Q: What does DD-PBE0 on HSE06 geometries give for Sb substituting for N in wurtzite aluminium nitride (charge +2, spin 1, about Cs symmetry, nucleus: Sb with 4 Al at 2.44 to 2.56 Å, part of the defect and with the most spin)?
A: The ¹²¹Sb quadrupolar coupling constant C_Q is 821 MHz and the net spin within the atom's Voronoi cell is 0.874 electrons.

Task: estimate the PBEsol on HSE06 geometries result for Al on Sn's site next to Sb on Sn's site in rutile SnO2 in P42/mnm (charge +1, spin 1/2, about C1 symmetry, nucleus: Sb with 6 O at 1.99 to 2.02 Å, part of the defect, 4.14 Å from the atom with the most spin).
Answer: ¹²¹Sb quadrupolar coupling constant C_Q -55.8 MHz and net spin within the atom's Voronoi cell -0.001 electrons